DFT results

Calculations on the yttrium cobalt boride YCo2B2 [Fddd] with HISS+SOC yield a calculated band gap of 0.00 eV.
Calculations on BaRhPb3 intermetallic [I4mm] with DFT-r2SCAN yield a formation energy of -0.50 eV per atom.
With DFT-r2SCAN, we obtain for the indium antimonide InSb [P63/mmc] a density of states within about 0.2 eV of the Fermi level of 0.471 states/eV per atom and a mean Fermi velocity of 8.084 10⁵ m/s.
Calculations on beta-O2Pb [P42/mnm] (+3% biaxial strain in the (001) plane) with DFT-PBEsol yield a reflectance at 589 nm of 22.63 %, a refractive index at 589 nm of 2.573, an extinction coefficient at 589 nm of 0.732, a refractive index at 193 nm of 2.052 and an extinction coefficient at 193 nm of 0.824. Measurements on unstrained O2Pb (plattnerite, P42/mnm) find a refractive index of 2.3 (at 671 nm, nearly opaque, no birefringence seen).
With DFT-PBEsol, we obtain for ordered Zr0.5Ti2.5S4 [Cmmm] (+3% uniaxial strain along [001]) a volume of 16.7 Å³ per atom.
Calculations on the yttrium iron sulfide YFe2S6 [P-31m] with DFT-HSE06 yield a calculated band gap of 0.00 eV.
Calculations on CoAgCu3 intermetallic [R3m] (-2% biaxial strain in the (0001) plane) with EAM (force field) yield an energy relative to the unstrained cell of 7.164 meV/atom and a mean in-plane stress, positive in tension of -4.648 GPa.
With DFT-HSE06, we obtain for the barium nickel silver silicide Ba2NiAg3Si2 [P3m1] a formation energy of -0.18 eV per atom.
With DFT-r2SCAN, we obtain for Ir3Pb4 intermetallic [R-3m] a density of states within about 0.2 eV of the Fermi level of 0.497 states/eV per atom.
Calculations on Co2PdPtFe8 intermetallic [C2/m] with DFT-PBEsol yield a density of 10.09 g/cm³, a mean distance to the nearest neighbour of 2.436 Å, a lattice constant a of 5.791 Å, a lattice constant b of 8.167 Å, a lattice constant c of 6.198 Å and a β of the conventional cell of 103.5 °.
Calculations on PdSeSnTe3 [P3m1] (+0.75% biaxial strain in the (0001) plane) with DFT-PBEsol yield a density of states within about 0.2 eV of the Fermi level of 0.453 states/eV per atom, an energy relative to the unstrained cell of 0.755 meV/atom and a mean in-plane stress, positive in tension of 0.605 GPa.
Calculations on an ultrathin sheet of zirconium oxide ZrO2 with PET-OMat-S (machine-learned potential) yield a mean in-plane Young's modulus of the sheet of 146.2 N/m.
With MACE-MPA-0 (machine-learned potential), we obtain for the lanthanum titanium boride LaTi2B2 [I4/mmm] a formation energy of -0.15 eV per atom.
With GW (G₀W₀@r2SCAN), we obtain for C14H4Se12 [P-1] (on the lattice of C14H4S12) a calculated smallest direct gap of 1.869 eV.
Calculations on the lithium silver carbide LiAgC2 [P-6m2] (+3% biaxial strain in the (0001) plane) with DFT-PBEsol yield a mean electron effective mass of 0.32 electron masses.
With Stillinger-Weber (force field), we obtain for Hg4ZnSe2Te3 [R3m] a volume of 30.1 Å³ per atom.